First-principles data

compound; case; method; remark; result
α-cristobalite SiO₂ (101) with silanol number αOH = 4.9 nm⁻² (single silanols); "Hf atom (in C6H18HfN3OZn; bonded to O and 3 N) of the adsorbed product of the step Zn-O-H* + Hf(NMe2)4 → Zn-O-Hf(NMe2)3* + HNMe2 (earlier: ZnMe2 binds at O-H and loses Me as CH4, then H2O replaces the grafted group's Me with OH, releasing CH4), adsorbate coverage of 0.61 per nm²"; PBEsol ΔSCF on r2SCAN+rVV10 geometries; "not checked against measurements; the product may have lower forms; less sure for a transition metal in a compound"; core-level Hf 4f7/2 binding-energy shift (relative to Hf bonded to 4 N in gaseous Hf(NMe2)4) 0.85 eV
hydroxylated monoclinic HfO2(-111), with 2.3 terminal OH and 2.3 bridging OH per nm²; "surface Hf atom (bonded to 6 O, and to F of the adsorbate; 1.7 Å below the adsorbate-free surface's top heavy atom; Hf-O 2.12 to 2.26 Å, Hf-adsorbate F 1.97 Å; one of 2 alike) beside reacted NF3 (split into FN (on O) and 2 × F (on Hf)), coverage 0.76 per nm²"; HSE06 ΔSCF on r2SCAN+rVV10 geometries; "its lab check passed, but had no case like this; other products may be lower; less sure for a transition metal in a compound"; core-level Hf 4f7/2 binding-energy shift (relative to the substrate's own line) 0.04 eV
(0001) surface of β-Si₃N₄ with NH₂ and NH coverages of 6.0 and 6.0 nm⁻²; Hf atom (bonded to 4 Cl, and to N of the surface) of intact adsorbed HfCl4, adsorbate coverage of 0.67 per nm²; r2SCAN ΔSCF on r2SCAN+rVV10 geometries; "not checked against measurements; less sure, as electrons probably drifted into a level that the hole pulls down; less sure for a transition metal in a compound"; "core-level Hf 4f7/2 binding-energy shift (relative to Hf bonded to 4 Cl in gaseous HfCl4) -2.64 eV; final-state (screening) part of the Hf 4f7/2 shift (relative to Hf bonded to 4 Cl in gaseous HfCl4) -1.17 eV"
bare (110) face of RuAl; Hf atom (bonded to 3 N and C, and to Ru and Al of the surface) of intact adsorbed HfCp(NMe2)3, adsorbate coverage of 1.00 per nm²; RPBE ΔSCF on r2SCAN+rVV10 geometries; "not checked against measurements; partly dissociated, with a bond stretched by over 18%; at best metastable, as a reacted form is lower; less sure for a transition metal in a compound"; core-level Hf 4f7/2 binding-energy shift (relative to Hf bonded to 3 N and 5 C in gaseous HfCp(NMe2)3, after adding the adsorbate-free surface's work function) -0.82 eV
clean Ir(111); Hf atom (bonded to 4 N, and to 2 Ir of the surface) of intact adsorbed Hf(NMe2)4, adsorbate coverage of 0.98 per nm²; RPBE ΔSCF on r2SCAN+rVV10 geometries; "not checked against measurements; less sure for a transition metal in a compound"; core-level Hf 4f7/2 binding-energy shift (relative to Hf bonded to 4 N in gaseous Hf(NMe2)4, after adding the adsorbate-free surface's work function) 0.35 eV